{"compound": "Co4N", "space_group": "Pm-3m", "system": "+1% uniaxial strain along [001]", "method": "DFT (PBEsol)", "strain energy per atom [meV per atom]": 1.167, "σ_uniaxial (tensile > 0) [GPa]": 3.733}
{"compound": "monoclinic Au₃Cu₇", "space_group": "C2/m", "system": "+2.4% uniaxial deformation along [100], cell otherwise fixed", "method": "EAM (force field)", "strain energy per atom [meV per atom]": 6.186, "σ_uniaxial (tensile > 0) [GPa]": 6.026}
{"compound": "high-pressure clinoenstatite (MgSiO₃)", "space_group": "C2/c", "system": "+1.8% [001]/[010] shear strain", "method": "CHGNet 0.3.0 (machine-learned potential)", "strain energy per atom [meV per atom]": 0.761, "shearing stress (τ) [GPa]": 1.319}
{"compound": "tetragonal BaPd₂AsSb", "space_group": "I4/mmm", "system": "+6.75% [001]/[110] shear strain", "method": "PET-OMAD-S (machine-learned potential)", "strain energy per atom [meV per atom]": 12.45, "shearing stress (τ) [GPa]": 2.652}
{"compound": "Al7PSb6", "space_group": "I-4m2", "system": "+1.5% uniaxial strain along [100]", "method": "r2SCAN meta-GGA", "strain energy per atom [meV per atom]": 1.767, "σ_uniaxial (tensile > 0) [GPa]": 1.325}
{"compound": "coesite (SiO₂)", "space_group": "C2/c", "system": "(100)-plane biaxial strain: +1%", "method": "SevenNet-0 (machine-learned potential)", "strain energy per atom [meV per atom]": 1.476, "half-trace of the in-plane stress tensor (compression negative) [GPa]": 1.966}
{"compound": "Y4SeO2", "space_group": "R-3m", "system": "-0.5% biaxial strain in the (11-20) plane", "method": "PET-OMat-S (machine-learned potential)", "strain energy per atom [meV per atom]": 0.502, "half-trace of the in-plane stress tensor (compression negative) [GPa]": -0.842}
{"compound": "orthorhombic Ba₃SSe₂", "space_group": "Immm", "system": "+3% [001]/[100] shear strain", "method": "PET-OMAD-S (machine-learned potential)", "strain energy per atom [meV per atom]": 3.706, "shearing stress (τ) [GPa]": 1.170}